* La4PtSe3 in Cmmm, +1% uniaxial strain along [010], other dimensions held: r2SCAN mean density of states in a window of roughly ±0.2 eV centred on EF 0.658 states/eV per atom, energy difference ΔE with respect to the unstrained lattice 0.989 meV atom⁻¹, σ_uniaxial (tensile > 0) 1.123 GPa
* Ni2Mo2AgCu3 in P4mm, at the lattice parameters of Ti2Mo2AgCu3: SG4 mean density of states in a window of roughly ±0.2 eV centred on EF 1.050 states/eV per atom